Simulation summary

With PBEsol on HSE06 geometries, we obtain for a substitutional technetium impurity at the silicon site (TcSi) in β-silicon nitride (charge +1, spin 1, about Cs symmetry, nucleus: Si with 4 N at 1.71 to 1.75 Å, 2.95 Å from the atom with the most spin) an integrated spin magnetization in the atom's Voronoi volume of 0.011 electrons.
With rev-vdW-DF2, we obtain for the elementary step *Al(N(CH3)2)3Cl → *Al(N(CH3)2)3 + *Cl over the Al-terminated Ni2Al3 (10-11) facet (remark: this method puts whole depositions too far uphill) a ΔE_rxn (species adsorbed separately) of -0.36 eV.
Calculations on Y on Zr's site next to interstitial H in monoclinic ZrO2 (space group P21/c) (charge -1, spin 1/2, about C1 symmetry, nucleus: H with 1 O at 0.98 Å and 1 Zr at 2.35 Å, part of the defect, 2.35 Å from the atom with the most spin) with PBEsol on HSE06 geometries (remark: this charge is never the stable one) yield an isotropic component of the ¹H hyperfine tensor of 6.83 MHz, an axial component b of the ¹H hyperfine tensor (with A∥ = a + 2b) of 1.85 MHz and an integrated spin magnetization in the atom's Voronoi volume of 0.011 electrons.
Calculations on one He atom in SiOₓ glass (x = 1.75, simulated as Si40O70) with r²SCAN+rVV10 (remark: not checked against measurements; the glass is a bond-switching model) yield a median of ETS − E_gas for permeation over 5 cells (TS: highest point of the easiest path through the glass, gas: free-gas reference state) of 0.22 eV and an E_top − E_gas for permeation, ZPE included (highest point of the easiest path through the glass above the free-gas level, 5-cell median) of 0.27 eV.
With rev-vdW-DF2, we obtain for an ordered monolayer of the thiol C11H24S (R-SH → RS* + ½ H2, R = undecyl) on bare Ir(111) substrate (3.93 molecules per square nanometre, with 1 in the computational cell) (remark: this kind of calculation missed its lab check) a ML thickness (top atom of uncoated substrate to top atom of film, leaving out H) of 11.7 Å.
With r²SCAN+rVV10, we obtain for the reaction S-H* + SiH3(NiPr2) → S-SiH3* + HNiPr2 (first ligand exchange) on zinc-blende ZnS(110), with one H2S for each top Zn, a third of them split into SH and H (A = 1.22 nm² per surface cell) (remark: the reference surface relaxed to a lower form) a zero-point energy correction to the activation energy from the adsorbed state of -0.01 eV, a ZPE(TS) − ZPE(separated reactants) of -0.01 eV, a change in zero-point energy on adsorption, before reaction of 0.00 eV and a difference in zero-point energy between the separated products and the separated reactants (products minus reactants) of 0.10 eV.
With transition-state theory on RPBE with r²SCAN+rVV10's prefactor, we obtain for Fe/NiAl(110) (single adatom, bare surface) (remark: the same calculation in r2SCAN+rVV10 missed its lab check on barriers) a jump rate per path along the easiest diffusion direction at 25 °C of 660000 s⁻¹, a jump rate per path along the easiest diffusion direction at 100 °C of 1.5e+07 s⁻¹, a jump rate per path along the easiest diffusion direction at 250 °C of 5.2e+08 s⁻¹ and a jump rate per path along the easiest diffusion direction at 400 °C of 3.7e+09 s⁻¹.
Calculations on an O atom (bonded to 1 In and 2 Ga; 3.37 Å from the defect) at an O vacancy (charge +2; the missing O was bonded to 3 Ga; nearest metals Ga at 1.6 Å, Ga at 2.3 Å, Ga at 3.0 Å, Ga at 3.2 Å and Ga at 3.3 Å) in amorphous mixed oxide of indium, gallium and zinc in the atomic proportions 1:4:1 with LAK on r²SCAN geometries (remark: such values missed their lab check; a learned potential made the glass; includes a lasting rearrangement of the glass) yield a ¹⁷O quadrupolar coupling constant C_Q of 3.81 MHz.
Calculations on the vacancy-manganese pair (VN–MnGa) in hexagonal gallium(III) nitride (charge +1, spin 2, about Cs symmetry, nucleus: Ga with 4 N at 1.93 to 1.98 Å, 3.12 Å from the atom with the most spin, mean of 2 alike) with DFT-HSE06 (remark: the isotropic part lacks core polarization) yield an A_iso(⁶⁹Ga) of 8.96 MHz and a ⁶⁹Ga anisotropic hyperfine parameter b (A∥ = a + 2b) of 0.62 MHz.
Calculations on germanium monotelluride (space group R3m, No. 160) (polar rhombohedral structure, in uniaxial strain normal to (11-20), lateral lattice held) with DFT-r2SCAN yield a Ge-Te bond length (most elongated bond of this type) under a tensile strain of 0% of 3.297 Å, a Ge-Te bond length (most elongated bond of this type) under a tensile strain of 1.2% of 3.318 Å and a Ge-Te bond length (most elongated bond of this type) under a tensile strain of 3% of 3.355 Å.
Calculations on an extra Sn atom in silicon-rich hydrogenated amorphous silicon nitride (SiN:H) with 13% H (charge +1, Fermi level at mid-gap, mean over cells' lowest sites) with DFT-r2SCAN (remark: not checked against measurements; the glass is a bond-switching model) yield a formation energy in the Sn-rich limit (bulk Sn reference) of 2.52 eV and an E_sol vs. isolated Sn atom of -0.61 eV.
Calculations on an extra O atom in amorphous W64B20N16 (in one cell, at the most stable site, with nearby atoms W 2.17, W 2.19, W 2.19, W 2.21, N 2.46 Å away, without zero-point energy) with DFT-r2SCAN (remark: not checked against measurements; a learned potential made the glass) yield an incorporation energy per atom at the most stable site (triplet O2 gas reference) of -3.01 eV.
With RPBE//rev-vdW-DF2, we obtain for Co/Si-terminated CoSi2(110): SiI2OC(CH3)(CHC(CH3)(O))* -> SiIOC(CH3)(CHC(CH3)(O))* + I* an ETS − EIS, with the adsorbed reactant as initial state of 0.24 eV.
Calculations on an extra Rh atom in amorphous Al2SiO5 (mean over cells' lowest sites) with PBEsol on r²SCAN geometries (remark: not checked against measurements; a learned potential made the glass) yield an E(+3/+2) - E_VBM of 0.19 eV and an E(0/-1) - E_VBM of 2.27 eV.
Calculations on antipolar Pbca-Hf0.5Zr0.5O2 with 6.25% of the host cations replaced by barium and 3.12% of the oxygen sites left vacant to compensate (epitaxially strained to the (001) plane of the polar phase at -2% biaxial strain, in its own lowest-energy orientation, single Hf15Zr15Ba2O62 SQS) with r²SCAN+rVV10 (remark: not checked against measurements) yield a total energy difference with respect to the Pca2_1 ferroelectric film of -54.3 meV per formula unit.
Calculations on Br/ZrN(100) with 2.4 Br atoms nm⁻² adsorbed on the originally clean surface (surface area of 0.84 nm² per cell) with r²SCAN+rVV10 yield an E_vac − EF of 4.62 eV and a work function shift with respect to the unmodified surface of 2.34 eV.
Calculations on the reaction H2* → 2 H* on N-precovered (9.6 nm⁻²), Si-terminated tetragonal WSi2(112) (in-plane cell area 1.24 nm²) with r²SCAN+rVV10//rev-vdW-DF2 (remark: the same calculation in rev-vdW-DF2 missed its lab check on clean surfaces' barriers; the surface itself rearranges; the layer has a lower arrangement that the search missed; counts from the reactant's rearranged layer; the top may be too high, as its layer is in a higher form than the reactant's; may include a further rebuilding of the surface) yield an Ea of the reverse step, with the products adsorbed apart as the reference of 3.91 eV.
Calculations on an S vacancy with added F near the interface of amorphous Al2O3 on monolayer MoS2 (1.5 Å into the monolayer MoS2 from interface 1) with r²SCAN+rVV10 (remark: one site in one model; a broken-symmetry spin state; not checked against measurements) yield an E_bind of F (isolated-atom reference, positive = stable against loss of the atom), same charge -1 with and without the atom of 4.04 eV and an E_bind (free F atom reference, >0 = bound), EF = E_CBM of single-layer MoS2 of 4.04 eV.
With DFT-r2SCAN, we obtain for one Mn atom dissolved in the fluorosilicate dielectric (SiOF) with 7% F (net charge +2, Fermi energy at midgap, cell average over ground-state sites) (remark: not checked against measurements; the glass is a bond-switching model) a formation energy in the Mn-rich limit (bulk Mn reference) of 2.08 eV and an E_sol vs. isolated Mn atom of -1.14 eV.
Calculations on the decomposition of CH3OH* to CH3O* + H* over Ru(10-15) in the presence of coadsorbed cyclopentadienyl (Cp) at 1.8 nm⁻² (in-plane cell area 1.69 nm²) with RPBE//rev-vdW-DF2 (remark: not checked against measurements) yield a ΔE_rxn (species adsorbed separately) of -0.84 eV.
Calculations on a single Sn adatom at an A step (with a square microfacet) of Ni(111) with RPBE yield a distance to the nearest Ni atom at the step's foot of 2.61 Å, a net Bader charge at the bottom of the step of 0.38 e and a size of the Hirshfeld local spin moment at the step foot of 0.06 μ_B.
Calculations on an O atom (bonded to 2 Ga and 1 Zn; 2.97 Å from the defect) at an O vacancy (charge +2; the missing O was bonded to 2 Ga and 1 Zn; nearest metals Zn at 2.2 Å, Ga at 2.9 Å, Ga at 3.4 Å, Ga at 3.4 Å and Zn at 3.4 Å) in amorphous Ga-Zn-O with Ga:Zn = 2:1 with LAK on r²SCAN geometries (remark: such values missed their lab check; a learned potential made the glass; includes a lasting rearrangement of the glass) yield a ¹⁷O quadrupolar coupling constant C_Q of 4.21 MHz.
With DFT-r2SCAN, we obtain for an O atom (bonded to 2 In and 2 Zn; 2.98 Å from the defect) at an O vacancy holding two H (charge +2; as one H on metal and a hydroxyl; the missing O was bonded to 2 Ga and 1 Zn; nearest metals Ga at 1.7 Å, Zn at 2.1 Å, Ga at 2.9 Å, Ga at 3.1 Å and Zn at 3.3 Å) in amorphous mixed oxide of indium, gallium and zinc in the atomic proportions 1:2:1 (remark: not checked against measurements; a learned potential made the glass; includes a lasting rearrangement of the glass; without the cell's charged background, about 0.2 eV higher per unit of positive charge; with the core hole its sign may differ) an initial-state O 1s core-level shift (CLS) from the mean O binding energy in the defect-free film of -0.01 eV and an O 1s binding energy shift without final-state effects, relative to the same atom in the absence of the defect of 0.18 eV.
With DFT-PBEsol, we obtain for polar orthorhombic (Pca21) HfO2 with Ti on 12.5% of the cation sites (epitaxially strained to the (001) plane of the polar phase at +2% biaxial strain, in its own lowest-energy orientation, single Hf28Ti4O64 SQS) (remark: not checked against measurements) a short lattice constant of the pseudocubic cell of 4.937 Å, an intermediate pseudo-cubic cell parameter of 5.077 Å and a length of the longest pseudocubic cell edge of 5.312 Å.